We ran r²SCAN+rVV10 on one Mo adatom on O/W(110) (θ_O = 0.5 ML, 2×1 order, O in threefold hollows) (remark: this method missed its lab check on barriers; the adatom is metastable, as it's lower once it enters or rearranges the surface; it may sink or react before it hops) and found that its hopping diffusion barrier in the easiest direction is 0.945 eV and its hopping diffusion barrier in the second easiest direction is 1.599 eV.
We ran DFT-PBEsol on a single Ru adatom on Cu(111) with Sn in a quarter of its top layer (remark: not checked against measurements; functionals disagree on its spin; the added element's arrangement is assumed) and found that its hopping diffusion barrier in the easiest direction is 0.552 eV and its barrier for exchange with a surface atom is 1.056 eV.
We ran r²SCAN+rVV10 on a single adsorbed Ir atom on Ir(111) surface-alloyed with Ni to 25% of the top layer (remark: not checked against measurements; the slab's magnetism may be an artefact; the added element's arrangement is assumed) and found that its hopping diffusion barrier in the easiest direction is 0.623 eV.
We ran r²SCAN+rVV10 on a single Mo adatom on two layers of pseudomorphic Ag on Ru(0001) (remark: not checked against measurements; a lower site may have been missed; the adatom is metastable, as it's lower once it enters or rearranges the surface; the added element's arrangement is assumed) and found that its hopping diffusion barrier in the easiest direction is 0.015 eV.
We ran DFT-PBEsol on a single Cu adatom on one layer of pseudomorphic Ag on Mo(110) (remark: not checked against measurements; the clean slab's structure differs between functionals; the added element's arrangement is assumed) and found that its hopping diffusion barrier in the easiest direction is 0.308 eV and its barrier for exchange with a surface atom is 0.935 eV.
We ran RPBE on a lone Cu adatom on the Al-alloyed Ta(110) surface, with Al in 25% of top-layer sites (remark: not checked against measurements; the added element's arrangement is assumed) and found that its hopping diffusion barrier in the easiest direction is 0.431 eV.